First-principles data

Task: estimate the r2SCAN+rVV10 result for the reaction 1/2 N2(g) → N(surface) on initially bare Al(110), after adsorbing 6.7 N per nm² (0.90 nm² cell) (remark: this method missed its lab check; a rebuilt layer, which a real surface needn't reach).
Answer: integral reaction energy at this coverage, averaged from zero coverage -1.93 eV and mean differential reaction energy over the coverage step from 4.4 per nm² to this coverage -2.29 eV

Task: estimate the rev-vdW-DF2//r2SCAN+rVV10 result for the reaction O(surface) + Br2(g) → 2 Br(surface) + 1/2 O2(g) on initially bare monoclinic HfO2(-111), after replacing 3.1 O per nm² by 2 Br each (1.31 nm² cell) (remark: not checked against measurements).
Answer: integral reaction energy at this coverage, averaged from zero coverage 0.02 eV

Q: What does RPBE//r2SCAN+rVV10 give for the reaction H(g) → H(surface) on initially bare Si(111), with adatoms and rest atoms (2×2), after adsorbing 3.9 H per nm² (1.53 nm² cell) (remark: r2SCAN+rVV10 missed its lab check on metals)?
A: The integral reaction energy at this coverage, averaged from zero coverage is -3.02 eV.